Calculated properties

tetragonal Ba2IrRhAs2F2 [P-4m2, no. 115] was studied in r²SCAN, where its density of states within about 0.2 eV of the Fermi energy equals 0.488 states/eV per atom. Within SevenNet-0 (machine-learned potential), rhombohedral In6AlSb7 [R3m, no. 160] is found to have a Voigt–Reuss–Hill shear modulus of 13.05 GPa, a VRH Young's modulus of 35.24 GPa, an elastic stiffness c11 of 58.18 GPa, an elastic stiffness c12 of 30.93 GPa, an elastic stiffness c13 of 28.91 GPa and an elastic stiffness c33 of 60.32 GPa. orthorhombic AlGa2NAs2 [Imm2, no. 44] was studied in MACE-MPA-0 (machine-learned potential) (remark: doubtful: it relaxed to a cell whose proportions differ from the given one's by over 8%), where its mean atomic volume equals 18.5 Å³/atom. orthorhombic Pb3SnSe3Te [Amm2, no. 38] (under biaxial strain of -3% in the (001) plane) was studied in PBEsol, where its mean atomic volume equals 28.0 Å³/atom.